r²SCAN+rVV10 predicts that the band of the antisymmetric deformation of CH3 bonded to N (12 modes per cell) at the reacting site after the step N-H* + Hf(NMe2)4 → N-Hf(NMe2)3* + HNMe2 on amorphous Si$_3$N$_4$ slab bearing 4.3 NH$_2$ and 4.3 NH per square nanometer of surface (computational cell 1.2 nm² in area) (remark: such values missed their lab check in r2SCAN+rVV10; one small patch, and a learned potential made the glass; the product may have lower forms) has a harmonic wavenumber of the lowest mode in the band of 1452 cm^-1, a harmonic vibrational frequency of the band's highest mode of 1507 cm^-1, a harmonic wavenumber for polarization perpendicular to the surface of 1484 cm^-1 and a band position (harmonic, electric vector parallel to the surface) of 1471 cm^-1.
r²SCAN+rVV10 predicts that the band of the rock of SiH3 bonded to Si (mixed with the motion of the slab's own bonds; Si-Cl stretch of Cl bonded to Si; 2 modes per cell) at the reacting site after the step SiH3Cl(g) → SiH3* + Cl* (at the two atoms of one dimer (bare Si and bare Si)) on Si(001)-(2×1):H surface (termination intact outside the sites involved) (computational cell 2.4 nm² in area) (remark: the product may have lower forms) has a harmonic wavenumber of the lowest mode in the band of 520 cm^-1, a harmonic vibrational frequency of the band's highest mode of 536 cm^-1, a harmonic wavenumber for polarization perpendicular to the surface of 536 cm^-1 and a band position (harmonic, electric vector parallel to the surface) of 526 cm^-1.
r²SCAN+rVV10 gives the band of the rock of CH3 bonded to Si (the highest in wavenumber of 3 such; 3 modes per cell) at the reacting site after the step O-H* + SiMe3(NMe2) → O-SiMe3* + HNMe2 on amorphous HfO$_2$ surface with 6.7 OH groups per nm² (computational cell 1.2 nm² in area) (remark: such values missed their lab check in r2SCAN+rVV10; one small patch, and a learned potential made the glass; the product may have lower forms) a harmonic wavenumber of the lowest mode in the band of 840 cm^-1 and a harmonic vibrational frequency of the band's highest mode of 851 cm^-1.
r²SCAN+rVV10 predicts that the band of the O-H stretch of hydrogen-bonded OH bonded to Si (2 modes per cell) at the reacting site after the step O-H* + MoO2Cl2 → O-MoO2Cl* + HCl on Si$_{0.5}$Ge$_{0.5}$(100) with OH bonded to each dimer's Si and H bonded to its Ge, alternating from side to side along the dimer row (computational cell 1.2 nm² in area) (remark: one random arrangement of the alloy; the product may have lower forms) has a harmonic wavenumber of the lowest mode in the band of 3671 cm^-1 and a harmonic vibrational frequency of the band's highest mode of 3698 cm^-1.
r²SCAN+rVV10 gives the band of the bend of OH bonded to Si (mixed with the motion of the slab's own bonds; Si-O stretch of OH bonded to Si; the lower in wavenumber of 2 such; 2 modes per cell) at the reacting site after the step O-H* + HfCl4 → O-HfCl3* + HCl on OH-terminated α-cristobalite SiO$_2$(101) with 4.9 single Si-OH groups per nm² (computational cell 1.6 nm² in area) (remark: such values missed their lab check in r2SCAN+rVV10; the product may have lower forms; less sure, as it couples to atoms that were held) a harmonic wavenumber of the lowest mode in the band of 858 cm^-1, a harmonic vibrational frequency of the band's highest mode of 875 cm^-1, a harmonic wavenumber for polarization perpendicular to the surface of 874 cm^-1 and a band position (harmonic, electric vector parallel to the surface) of 861 cm^-1.
r²SCAN+rVV10 gives the band of the antisymmetric deformation of CH3 bonded to C (4 modes per cell) at the reacting site after the step Ru(dmbd)(CO)3 → Ru(dmbd)(CO)2* + CO* (dmbd = 2,3-dimethylbutadiene) on clean W(110) surface (computational cell 1.1 nm² in area) (remark: such values missed their lab check in r2SCAN+rVV10; the product may have lower forms) a harmonic wavenumber of the lowest mode in the band of 1455 cm^-1 and a harmonic vibrational frequency of the band's highest mode of 1487 cm^-1.
r²SCAN+rVV10 predicts that the band of the scissor of CH2 bonded to C and N (mixed with the antisymmetric deformation of CH3 bonded to C; 2 modes per cell) at the reacting site before the step O-SiH2(NEt2)* + H2O → O-SiH2(OH)* + HNEt2 (earlier: SiH2(NEt2)2 binds at O-H and loses NEt2 as HNEt2) on amorphous InGaZnO$_4$ surface with 6.9 OH groups per nm² (computational cell 1.2 nm² in area) (remark: such values missed their lab check in r2SCAN+rVV10; one small patch, and a learned potential made the glass) has a harmonic wavenumber of the lowest mode in the band of 1471 cm^-1 and a harmonic vibrational frequency of the band's highest mode of 1493 cm^-1.
r²SCAN+rVV10 predicts that the band of the antisymmetric deformation of CH3 bonded to Al (mixed with the antisymmetric deformation of CH3 bonded to Al and Mo; 2 modes per cell) at the reacting site after the step AlMe3 → AlMe2* + Me* on bare Mo(110) (1.1 nm² cell) (remark: such values missed their lab check in r2SCAN+rVV10; the product may have lower forms) has a harmonic wavenumber of the lowest mode in the band of 1427 cm^-1 and a harmonic vibrational frequency of the band's highest mode of 1433 cm^-1.
r²SCAN+rVV10 predicts that the band of the Rh-O stretch of O bonded to Mo and Rh (2 modes per cell) at the reacting site before the step MoO2Cl* → MoO2* + Cl* (earlier: MoO2Cl2 dissociates at its bond to Cl) on clean Rh(111) surface (computational cell 1.0 nm² in area) (remark: such values missed their lab check in r2SCAN+rVV10) has a harmonic wavenumber of the lowest mode in the band of 348 cm^-1 and a harmonic vibrational frequency of the band's highest mode of 376 cm^-1.
r²SCAN+rVV10 gives the band of the symmetric N-C stretch of CH3 bonded to N (5 modes per cell) at the reacting site after the step Ta(NMe2)5 → Ta(NMe2)4* + NMe2* on clean Ru(0001) surface (computational cell 1.0 nm² in area) (remark: such values missed their lab check in r2SCAN+rVV10; the product may have lower forms) a harmonic wavenumber of the lowest mode in the band of 927 cm^-1 and a harmonic vibrational frequency of the band's highest mode of 970 cm^-1.
r²SCAN+rVV10 predicts that the band of the antisymmetric C-H stretch of CH3 bonded to Si (the lower in wavenumber of 2 such; 5 modes per cell) at the reacting site after the step SiMe3(NMe2) → SiMe3* + NMe2* on bare h-La$_2$O$_3$(0001) (computational cell 1.2 nm² in area) (remark: such values missed their lab check in r2SCAN+rVV10; the product may have lower forms) has a harmonic wavenumber of the lowest mode in the band of 3052 cm^-1, a harmonic vibrational frequency of the band's highest mode of 3082 cm^-1, a harmonic wavenumber for polarization perpendicular to the surface of 3079 cm^-1 and a band position (harmonic, electric vector parallel to the surface) of 3063 cm^-1.
r²SCAN+rVV10 predicts that the band of the bend of NH bonded to three Ga (2 modes per cell) at the reacting site after the step N-H* + HfCl4 → N-HfCl3* + HCl on GaN(10$\bar{1}$0) with all Ga on-top sites singly occupied by NH$_2$ and all N on-top sites by H (computational cell 1.0 nm² in area) (remark: the product may have lower forms) has a harmonic wavenumber of the lowest mode in the band of 973 cm^-1, a harmonic vibrational frequency of the band's highest mode of 1006 cm^-1, a harmonic wavenumber for polarization perpendicular to the surface of 989 cm^-1 and a band position (harmonic, electric vector parallel to the surface) of 982 cm^-1.